First-principles data

crystal  case  functional  remark  overall reaction energy per removed atom [eV]
β-phase ZrF₄(1̄11)  reaction Zr* + 4 F* + pyridine(g) → Zr vacancy + ZrF4(py)(g) (py = pyridine) at a top Zr atom (originally bonded to 6 F), in-plane supercell area: 1.80 nm2  HSE06-D3(BJ)//r²SCAN+rVV10  not checked against measurements  1.35
amorphous AlOF  reaction Al* + 3 F* + 3 Sn(acac)2(g) → Al vacancy + Al(acac)3(g) + 3 SnF(acac)(g) at a top Al atom (originally bonded to 4 F and 2 O), in a rebuilt form of the surface, 1.39 nm² cell  ωB97M-V//r²SCAN+rVV10  r2SCAN+rVV10 missed its lab check on which materials etch; one site of one small amorphous model  3.62
a-HfO₂ surface, F surface density 6.7 nm⁻²  reaction Hf* + 4 F* + 2 SiBr4(g) → Hf vacancy + HfF2Br2(g) + 2 SiFBr3(g) at a top Hf atom (originally bonded to 5 F and 1 O), in-plane supercell area: 1.19 nm2  RPBE//r²SCAN+rVV10  r2SCAN+rVV10 missed its lab check on which materials etch; one patch of a glass that a learned potential made; the surface is metastable, as it has a lower form  1.05
fluorinated α-Al₂O₃ (0001) surface with an F coverage of 10.2 nm⁻²  reaction Al* + 3 F* + 2 PMe3(g) → Al vacancy + AlF3(PMe3)2(g) at a top Al atom (originally bonded to 3 F and 3 O), 1.37 nm² supercell with the surface rebuilt  rev-vdW-DF2//r²SCAN+rVV10  not checked against measurements; the starting site has a lower form; the surface has many rebuilt forms, and lower ones may exist  1.96
sixfold-coordinated site on GaF₃(011̄2)  reaction Ga* + 3 F* + CH4(g) → Ga vacancy + GaF2(CH3)(g) + HF(g) at a top Ga atom (originally bonded to 6 F), in-plane supercell area: 2.01 nm2  RPBE//r²SCAN+rVV10  r2SCAN+rVV10 missed its lab check on which materials etch  2.55
F-terminated bixbyite Y₂O₃(111) (3.1 F nm⁻²)  reaction Y* + 3 F* + 2 HCl(g) → Y vacancy + YFCl2(g) + 2 HF(g) at a top Y atom (originally bonded to 3 O and 3 F), in-plane supercell area: 1.94 nm2  r²SCAN+rVV10  this method missed its lab check on which materials etch  8.78
α-AlF3(01-12) with one added AlF3 unit  reaction Al* + 3 F* + HBr(g) → AlF2Br(g) + HF(g) at the added Al atom (originally bonded to 5 F), 1.92 nm² cell  RPBE//r²SCAN+rVV10  r2SCAN+rVV10 missed its lab check on which materials etch  2.01
fluorinated β-Ga2O3(010), with 11.6 F per nm²  reaction Ga* + 3 F* + 2 Hdmae(g) → Ga vacancy + GaF(dmae)2(g) + 2 HF(g) (dmae = 2-dimethylaminoethoxide) at a top Ga atom (originally bonded to 3 F and 2 O), 1.37 nm² cell  HSE06-D3(BJ)//r²SCAN+rVV10  r2SCAN+rVV10 missed its lab check on which materials etch; the surface is metastable, as it has a lower form  3.07